First-principles data

SnAlLa [P-6m2] was studied in r2SCAN, where its position of the reflectivity dip equals 460 nm and its reflectance at the dip equals 44 %. AlGa4Ca5 [P4/mmm] was studied in r2SCAN, where its position of the reflectivity dip equals 500 nm and its reflectance at the dip equals 47 %. SiAs2Te4 [R-3m] was studied in r2SCAN+rVV10, where its position of the reflectivity dip equals 690 nm and its reflectance at the dip equals 68 %. Ag5S [Cmmm] was studied in r2SCAN, where its position of the reflectivity dip equals 740 nm and its reflectance at the dip equals 48 %. Within r2SCAN, Ag4RhSc5 [P4/mmm] is found to have a position of the reflectivity dip of 510 nm and a reflectance at the dip of 31 %. Within r2SCAN, Zn15Cu2Zr2 [R-3m] is found to have a position of the reflectivity dip of 460 nm and a reflectance at the dip of 48 %. Within r2SCAN, In5PtSc [P4/mmm] is found to have a position of the reflectivity dip of 440 nm and a reflectance at the dip of 55 %. Within r2SCAN, AuRh6Ti5 [Immm] is found to have a position of the reflectivity dip of 600 nm and a reflectance at the dip of 51 %. Y3Zr3NiTe2 [P-62m] was studied in r2SCAN, where its position of the reflectivity dip equals 520 nm and its reflectance at the dip equals 39 %. CoNdSi2 [Cmcm] was studied in r2SCAN, where its position of the reflectivity dip equals 440 nm and its reflectance at the dip equals 39 %. Ru3Hf2Sc [P-3m1] was studied in r2SCAN, where its position of the reflectivity dip equals 450 nm and its reflectance at the dip equals 44 %. Within r2SCAN, Y4BaS6 [Cmcm] is found to have a position of the reflectivity dip of 520 nm and a reflectance at the dip of 11 %. Within r2SCAN, Ti6PdS12 [C2/m] is found to have a position of the reflectivity dip of 420 nm and a reflectance at the dip of 28 %. Au2PdMn [P4/mmm] was studied in r2SCAN, where its position of the reflectivity dip equals 510 nm and its reflectance at the dip equals 56 %. Within r2SCAN, CaNi6As4 [P-6m2] is found to have a position of the reflectivity dip of 410 nm and a reflectance at the dip of 38 %. Within r2SCAN, Ru2MoMg [P4/mmm] is found to have a position of the reflectivity dip of 460 nm and a reflectance at the dip of 56 %.